Computed values

Q: What does r²SCAN give for delafossite CuEuO$_{2}$?
A: The modulus of rigidity (G) is 27 GPa and the modulus of elasticity in tension is 76 GPa.

Task: estimate the r²SCAN result for WHfLi$_{2}$O$_{6}$ (R3, No. 146).
Answer: mass density 7.38 g/cm³, ΔE vs. competing phases 41 meV atom⁻¹ and cohesive energy 6.25 eV per atom